Crystal, Functional, Remark, Migration activation energy Em of interstitial(cy) Si parallel to [001] [eV], Migration activation energy Em of interstitial(cy) Si parallel to [1-30] [eV]
Si diffusion along the Σ5(310)[001] STGB in fcc Rh, RPBE, the same calculation in r2SCAN missed its lab check; may depend on the cell's width, 1.45, 1.73